DFT results

According to r2SCAN meta-GGA, MgCo4B4 (P42/nmc) has a unscreened plasma energy of free electrons of 3.19 eV, a lowest plasmon of 21.07 eV, a plasmonic quality −ε1/ε2 at 633 nm of 0.01, a sunlight absorbed by an opaque piece of 43 %, a daylight through a 10 nm film of 20 % and a width of hyperbolic range of 0.00 eV.
According to r2SCAN+rVV10, Ni2ZrTe3 (P21/m) has a resistivity times mean free path along worst axis of 89.1 ×10⁻¹⁶ Ω m² and a spin polarisation of current of 10 %.
According to r2SCAN meta-GGA, rocksalt niobium monocarbide (Fm-3m) has a plasma frequency of 7.71 eV, a rms Fermi velocity of 8.56 ×10⁵ m/s and a resistivity times mean free path of 7.13 ×10⁻¹⁶ Ω m².
At the r2SCAN+U level, T′-Pr2CuO4 (I4/mmm) shows a nearest neighbours (Cu–O) of 1.99 Å and a nearest neighbours (Pr–O) of 2.36 Å.
At the HSE06 hybrid DFT level, C24H16CoN10Se2 (P-1) shows a calculated band gap of 2.9 eV.
According to r2SCAN+U, LiFeO2 (Pna21) has a distance to the next valence band of its spin of 0.01 eV.
According to r2SCAN meta-GGA, Sc2Ni2Cu (C2/c) has an electrons per atom (filled shells, Sc 3d) of 1.9, a band centre from the Fermi level (filled shells, Sc 3d) of -2.20 eV, an electrons per atom (filled shells, Ni 3d) of 8.9, a band centre from the Fermi level (filled shells, Ni 3d) of -2.10 eV, an electrons per atom (filled shells, Cu 3d) of 9.7 and a band centre from the Fermi level (filled shells, Cu 3d) of -3.31 eV.
According to r2SCAN meta-GGA, Ti2TaAu (P4/mmm) has an electrons per atom (filled shells, Ti 3d) of 2.9, a band centre from the Fermi level (filled shells, Ti 3d) of -1.48 eV, an electrons per atom (filled shells, Ta 5d) of 4.2, a band centre from the Fermi level (filled shells, Ta 5d) of -1.56 eV, an electrons per atom (filled shells, Au 5d) of 9.5 and a band centre from the Fermi level (filled shells, Au 5d) of -5.47 eV.